Calculated properties

Task: estimate the HSE06 hybrid DFT result for the gallium aluminum oxide Ga2Al4O9 (P-3c1).
Answer: calculated band gap Eg 6.67 eV

Q: What does r²SCAN, from the Fermi surface give for Bi3TeO7 (C2221)?
A: The mean plasma energy ħω_p is 1.39 eV.

Task: estimate the r2SCAN meta-GGA result for the sodium lithium erbium oxide NaLi2ErO3 (P2_1/c).
Answer: formation energy per atom -2.62 eV/atom

Task: estimate the r²SCAN+rVV10 result for the potassium thallium telluride KTlTe (Pnma).
Answer: calculated lowest direct bandgap 1.51 eV

Task: estimate the AMSET (r²SCAN's bands fitted to HSE06's, with spin-orbit coupling) result for SnGeO4 (P2/c) (temperature: 300, bands: hse06, carriers: electrons, doping: 19).
Answer: n-type Seebeck coefficient S (10¹⁹ cm⁻³, 300 K, AMSET) -105 μV K⁻¹, AMSET power factor at 300 K and optimal electron doping 3.7 μW/(cm K²), AMSET power factor at 300 K and optimal electron doping along the most favourable axis 3.8 μW/(cm K²), n-type power factor anisotropy at 300 K (AMSET, best-axis peak over worst-axis value at the same doping) 1.1 and maximum figure of merit zT under electron doping at 300 K using an assumed lattice thermal conductivity 0.10

Q: What does r2SCAN meta-GGA give for the (101) facet of Cs6CdGeSb4 (P2_1/m)?
A: The γ_surf is 0.12 J m⁻².

Task: estimate the r2SCAN meta-GGA result for the (311) surface of NbRuB (Pmma).
Answer: electron work function 4.48 eV

Task: estimate the r2SCAN meta-GGA result for the (213) facet of copper iron indium selenide CuFe2InSe4 (I-42m) (remark: may be polar).
Answer: γ_surf 0.46 J m⁻²

Q: What does linear response in r²SCAN give for intermetallic CoBe8Ga (R-3m)?
A: The e-ph coupling parameter λ from the r²SCAN meta-GGA is 0.44.

Q: What does r²SCAN with the gap of G₀W₀@r²SCAN, with independent particles give for MoO3 (molybdenum trioxide) (R-3c) (gap: G0W0, wavelength: 248, period: 100, width: 30, height: 150)?
A: The Re(ñ) of the film at 248 nm is 1.53 and the thin-film extinction coefficient (k) at λ = 248 nm is 2.27.

Task: estimate the DD-r²SCANH with spin-orbit coupling result for the rubidium magnesium titanium bromide Rb3MgTiBr9 (P-31m).
Answer: excess of the smallest direct bandgap over the fundamental bandgap at the DD-r2SCANH level 0.00 eV

Task: estimate the r2SCAN meta-GGA result for the (010) facet of zirconium tin oxide ZrSn2O6 (Cmmm).
Answer: ionization potential (IP) 7.38 eV

Task: estimate the r2SCAN meta-GGA result for Zr2(BO4)(AsO4) (I-4m2).
Answer: incompressibility 217 GPa

Q: What does at 0 K, r²SCAN give for the beryllium vanadium nitride Be2VN3 (Cc)?
A: The max. clamped EO coefficient rij is 6.38 pm/V, the largest clamped electro-optic figure of merit n³r/ε with ε along the field is 7.37 pm/V and the clamped Pockels figure of merit n³r maximised over direction is 133.8 pm/V.

Task: estimate the GGA-PBEsol result for Si2C5 (Pna2_1).
Answer: net magnetic moment μ 0.00 μB per atom

Task: estimate the r2SCAN meta-GGA result for the iron gallium nitride FeGa2N3 (I-4m2).
Answer: net magnetic moment μ 0.00 μB per atom

Q: What does HSE06, on the structure from r²SCAN+U+rVV10 give for CuTiF6 (copper(II) hexafluorotitanate) (P2/c)?
A: The high-frequency dielectric constant is 2.57.

Q: What does r²SCAN+U give for CrGeAsO6 (P4_2nm)?
A: The formation energy per atom is -1.85 eV/atom.

Q: What does r2SCAN meta-GGA give for Ru4RhPdAg6Zn3Ge2Si (P4mm)?
A: The average volume per atom is 14.7 A^3/atom.

Task: estimate the r2SCAN meta-GGA result for Ho3O3(AsO4) (C2/m).
Answer: average volume per atom 13.9 A^3/atom

Task: estimate the HSE06 hybrid DFT result for the barium gallium telluride BaGa4Te7 (Pmn2_1).
Answer: calculated band gap Eg 1.62 eV

Task: estimate the r2SCAN meta-GGA result for ZnAl5 (P63/mmc).
Answer: intermediate-to-maximum principal plasma frequency ratio 0.97, solar absorptivity of a planar surface 10 %, daylight transmittance at a film thickness of 10 nm 8 %, −ε′/ε″ (633 nm) 2.14, optical reflectivity at a wavelength of 633 nm 90 % and variation of reflectance R with polarisation at 633 nm 1 points

When MnS (Fm-3m) is measured, the bulk modulus is 81 GPa (298 K, isothermal).
Q: What does hybrid HSE06, Reuss's bound at 300 K give for zincblende manganese sulfide?
A: The HSE06-calculated bulk modulus in the Reuss approximation at T = 300 K is 58.3 GPa.

Q: What does HSE06 hybrid DFT give for ordered AgBe3Ga0.5Al0.5O5 (P-3m1)?
A: The calculated band gap Eg is 2.71 eV.